Computed values

Crystal, Symmetry, Case, Method, Remark, Result
"a 5-atom Fe cluster on bare WC(0001), ending in W", -, unreacted with the surface, r²SCAN+rVV10, this method missed its lab check, energy change on going from the flat-lying to the heaped or upright form 1.47 eV
initially clean TiN(100) with 1.4 Cl atoms added per nm², -, "recoil ejection of TiCl from the surface, kick along the outward normal to the group TiCl as a whole, which has 5 Ti-N bonds to the surface and whose Ti lies 2.35 Å below the highest atom, 0.71 nm² cell at 0 K, one trajectory after a recoil of 8.739 eV", r²SCAN molecular dynamics, -, force on TiCl at 153.86 fs (positive back toward the surface) 0.55 eV/Å; force on TiCl at 201.58 fs (positive back toward the surface) 0.22 eV/Å
amorphous InGaZnO_x (In/Ga/Zn molar ratio 3/2/1), -, "O atom (bonded to 2 In, 1 Ga and 1 Zn at 1.89 to 2.31 Å), defect-free, quenched sample 7", LAK on r²SCAN geometries, such values missed their lab check; a learned potential made the glass, C_Q (e²qQ/h) of ¹⁷O 2.18 MHz
wurtzite-phase Al₀.₆₇Sc₀.₃₃N(0001) layer between two molybdenum (110) contacts held at the same potential, -, "8 cation planes thick, ordered alloy with zigzag chains of the rarer cation, bcc Mo strained to fit the film, abrupt single-domain model, with 1/3 N removed for each outermost cation at its top interface", PBEsol on r²SCAN+rVV10 geometries, "not checked against measurements; such voltages were far off in lab checks, mostly with the wrong sign", "V_built-in (top-electrode minus bottom-electrode electron barrier, zero electric displacement) -0.31 V"
wurtzite AlN, -, "point defect Oᵢ, net spin 0 μB at charge 0 and 1 μB at charge -1", r²SCAN + one-dimensional multiphonon theory with HSE06 coupling, "one charge is never the lowest (negative U); the carrier changes its orbital on the way; one vibration describes it poorly; from an extrapolated curve; such values missed their lab check badly, and real capture can be far faster", σ_n(T = 300 K) for direct multiphonon capture of an electron at a defect of charge 0 8.4e-23 cm²
"bond-breaking attack by aqueous HF, with HCl present, on the Si–O bond of the low-k SiOCH model cluster Si(CH₃)₂(OH)–OSiH₃", -, "3 further explicit waters, etchant at 1 mol/L, its parts already together, associative path", B3LYP-D4/C-PCM, this method missed its lab check, ΔG(lower → upper point) at T = 25 °C using the barrier-determining pair from ωB97M-V 69.7 kJ mol⁻¹
ScF₃(100) surface at its five-coordinated site, -, "reaction Sc* + PEt3(g) → Sc(PEt3)* at a top Sc atom (originally bonded to 5 F), 1.62 nm² cell", ωB97M-V//r²SCAN+rVV10, not checked against measurements; includes a rearrangement of the surface, reaction energy of the ligand uptake step -1.82 eV
"diamond(111) fully capped with H (one H per top C, 1.0 ML)", -, "etch step (*C)3CH + CH3(g) → (*C)3C• + CH4(g) (CH3• taking H), 0.88 nm² cell", HSE06-D3(BJ)//r²SCAN+rVV10, "its k-points omit Γ, so the gap may be too wide", "calculated band gap of the thin slab before the reaction step, including surface states 3.75 eV; HOMO level of the slab before the etch step (E_vac = 0) -4.41 eV; slab conduction band minimum (CBM) including surface states, relative to vacuum, before reaction -0.66 eV; calculated electronic gap of the thin slab model at the TS geometry, counting surface states 2.55 eV; calculated E_g (thin slab with surface states, after the step, any gaseous product desorbed) 3.02 eV; position of the slab's highest occupied electronic level after the step and loss of any gaseous product (vacuum level set to zero) -4.52 eV"
interstitial oxygen near the interface between amorphous Al₂O₃ and the underlying amorphous InGaZn₄O₇, -, "0.7 Å into the amorphous Al2O3 from interface 1, bonded to 1 Al + 3 Zn at charge +1, bonded to 1 Al + 1 Ga + 1 Zn at charge -2", r²SCAN, one site in one model; the defect moves or rebonds away from this site; not converged with the cell's size; the same calculation in HSE06 missed its lab check, defect effective U parameter centered on charge state -1 0.55 eV
monoclinic ZrO₂, #14, "point defect Zrᵢ, net spin 0 μB at charge 0 and 1 μB at charge -1, in a metastable form at charge 0", HISS, a lower electronic state was found; from an extrapolated curve; such values missed their lab check, "reorganisation energy λ for q = -1, starting at the q = 0 equilibrium geometry 0.85 eV"
Si₃₆O₇₅H₆ model of amorphous SiO₂ with a 1:6 OH-to-Si ratio, -, one NO molecule, transition-state theory on r²SCAN+rVV10, "not checked against measurements; the glass is a bond-switching model; the search can miss sites where the gas takes an electron or reacts; uncertain by an order of magnitude or more; a real film may be far more permeable; in some cells the top is approximate, as no saddle converged, or what the saddle joins is unconfirmed", "median log10 gas permeability over 5 cells (mol·m⁻¹·s⁻¹·Pa⁻¹, dilute limit, 25 °C) -24.0; median log10 gas permeability over 5 cells (mol·m⁻¹·s⁻¹·Pa⁻¹, dilute limit, 200 °C) -20.8; median log10 gas permeability over 5 cells (mol·m⁻¹·s⁻¹·Pa⁻¹, dilute limit, 400 °C) -19.0"
Rh(Me-amd)(CO)2 adsorbed on Rh(111) precovered with 10.2 Si per nm², -, "1.57 nm² cell, Me-amd: N,N'-dimethylacetamidinate", RPBE//rev-vdW-DF2, the same calculation in rev-vdW-DF2 missed its lab check on clean surfaces; the surface itself rearranges; a ligand is bound by another atom than usual; it binds differently on the clean surface, "E_ads − E_ads(clean surface), positive if weaker -0.80 eV"